Simulation summary

PBE0-D3(BJ)//ωB97X-D3(BJ) predicts that the gas-phase ion-pair formation e⁻ + Co(SiCl3)(CO) → Co(CO)⁺ + SiCl3⁻ + e⁻ (remark: not checked against measurements) has a thermochemical reaction threshold ΔE(0 K) of 7.00 eV.

PBE0-D3(BJ)//ωB97X-D3(BJ) predicts that the gas-phase dissociative electron attachment e⁻ + BBr3(OMe2) → BBr2(OMe2) + Br⁻ (remark: not checked against measurements) has a thermochemical reaction threshold ΔE(0 K) of 0.73 eV.

B2GP-PLYP-D3(BJ)//ωB97X-D3(BJ) predicts that the electron-induced ion-pair dissociation of gaseous Mo(CF₃)Cl₅ into CF₃⁺ and MoCl₅⁻ (remark: not checked against measurements) has a thermochemical reaction threshold ΔE(0 K) of 5.69 eV.

ωB97M-V//ωB97X-D3(BJ) gives the gas-phase ion-pair formation e⁻ + PH2(OH) → PH2⁺ + OH⁻ + e⁻ (remark: not checked against measurements) a thermochemical reaction threshold ΔE(0 K) of 11.79 eV.

PBE0-D3(BJ)//ωB97X-D3(BJ) gives the gas-phase dissociative ionization e⁻ + Fe(dmbd)(CO)2 → Fe(CO)2⁺ + dmbd + 2 e⁻ (dmbd: 2,3-dimethylbutadiene) (remark: not checked against measurements; a ground state's spin is unsure) a thermochemical reaction threshold ΔE(0 K) of 8.47 eV.

ωB97M-V//ωB97X-D3(BJ) predicts that the gas-phase dissociative electron attachment e⁻ + RhHCl2 → RhCl2⁻ + H (remark: not checked against measurements; a ground state's spin is unsure) has a thermochemical reaction threshold ΔE(0 K) of -1.14 eV.

r²SCAN-D4//ωB97X-D3(BJ) predicts that the CH₃⁻ + CH₃CHNCH(CH₃)₂ fragmentation channel in DEA to gaseous NiPr₂ (parent molecule: diisopropylaminyl radical) (remark: not checked against measurements) has a thermochemical reaction threshold ΔE(0 K) of 0.92 eV.

r²SCAN-D4//ωB97X-D3(BJ) predicts that the gas-phase ion-pair formation e⁻ + AsMe2Ph → AsMePh⁺ + CH3⁻ + e⁻ (remark: not checked against measurements) has a thermochemical reaction threshold ΔE(0 K) of 9.76 eV.

r²SCAN-D4//ωB97X-D3(BJ) predicts that the gas-phase dissociative ionization e⁻ + AcOEt → CH3CHOC(O)CH3 + H⁺ + 2 e⁻ (parent molecule: ethyl acetate) has a thermochemical reaction threshold ΔE(0 K) of 17.47 eV.

ωB97M-V//ωB97X-D3(BJ) gives the gas-phase dissociative electron attachment e⁻ + BiCl3 → BiCl2 + Cl⁻ (remark: not checked against measurements) a thermochemical reaction threshold ΔE(0 K) of -0.54 eV.

PBE0-D3(BJ)//ωB97X-D3(BJ) gives the gas-phase dissociative ionization e⁻ + PH2(OtBu) → PH(OtBu)⁺ + H + 2 e⁻ (remark: not checked against measurements) a thermochemical reaction threshold ΔE(0 K) of 10.58 eV.

PBE0-D3(BJ)//ωB97X-D3(BJ) predicts that the gas-phase dissociative electron attachment e⁻ + GeH3(SMe) → GeH3⁻ + SMe (remark: not checked against measurements) has a thermochemical reaction threshold ΔE(0 K) of 1.52 eV.

CCSD(T)//ωB97X-D3(BJ) predicts that the gas-phase dissociative ionization e⁻ + SF5Cl → SF4Cl + F⁺ + 2 e⁻ (remark: not checked against measurements) has a thermochemical reaction threshold ΔE(0 K) of 21.35 eV.

B2GP-PLYP-D3(BJ)//ωB97X-D3(BJ) gives gas-phase negative ion formation via e⁻ + CoOBr₂ → CoBr₂⁻ + O (remark: not checked against measurements) a thermochemical reaction threshold ΔE(0 K) of -1.76 eV.

r²SCAN-D4//ωB97X-D3(BJ) gives the gas-phase dissociative ionization e⁻ + In(NHMe)3 → In(NHMe)2 + NHMe⁺ (rearranged) + 2 e⁻ (remark: not checked against measurements) a thermochemical reaction threshold ΔE(0 K) of 8.48 eV.

CCSD(T)//ωB97X-D3(BJ) predicts that the gas-phase ion-pair formation e⁻ + CH3CO → CMe⁺ + O⁻ + e⁻ (parent molecule: acetyl radical) (remark: not checked against measurements) has a thermochemical reaction threshold ΔE(0 K) of 14.80 eV.